DFT results

## amorphous indium gallium oxide (1:1 In:Ga) with one O replaced by Cl, on O site, pre-defect bond distances to Ga/In/In = 1.83/2.09/2.10 Å
hybrid DFT (HSE06) results
remark: a learned potential made the glass; not checked against measurements; one site in one model; includes a lasting rearrangement of the glass
reaction energy ΔE for V_O (charge 0) + ½Cl2 → filled site (charge +1) with EF at the conduction band minimum (negative if favourable): -2.45 eV
reaction energy ΔE for V_O (charge +2) + ½Cl2 → filled site (charge +1) with EF at the conduction band minimum (negative if favourable): -1.83 eV

## F on O's site in amorphous Ga-Zn oxide (Ga:Zn = 1:5), at an O site originally bonded to Ga at 1.80 Å, Ga at 1.82 Å, Zn at 1.96 Å
DD-PBE0 results
remark: a learned potential made the glass; not checked against measurements; one site in one model; includes a lasting rearrangement of the glass
reaction energy ΔE for V_O (charge 0) + ½F2 → filled site (charge +1) with EF at the conduction band minimum (negative if favourable): -3.99 eV
reaction energy ΔE for V_O (charge +2) + ½F2 → filled site (charge +1) with EF at the conduction band minimum (negative if favourable): -6.56 eV

## N on O's site in amorphous In-Ga oxide (In:Ga = 1:2), at an O site originally bonded to Ga at 1.94 Å, Ga at 1.97 Å, In at 2.19 Å
HISS results
remark: a learned potential made the glass; not checked against measurements, and a related check on crystals missed; one site in one model
reaction energy ΔE for V_O (charge +2) + ½N2 → filled site (charge -1) with EF at the conduction band minimum (negative if favourable): 0.35 eV

## amorphous indium gallium oxide (3:1 In:Ga) with one O replaced by Cl, O site, first-shell In at 2.15, 2.16, 2.17 and 2.21 Å in the undefected cell
DD-PBE0 results
remark: a learned potential made the glass; not checked against measurements; one site in one model; includes a lasting rearrangement of the glass
reaction energy ΔE for V_O (charge 0) + ½Cl2 → filled site (charge +1) with EF at the conduction band minimum (negative if favourable): -1.85 eV
reaction energy ΔE for V_O (charge +2) + ½Cl2 → filled site (charge +1) with EF at the conduction band minimum (negative if favourable): -2.45 eV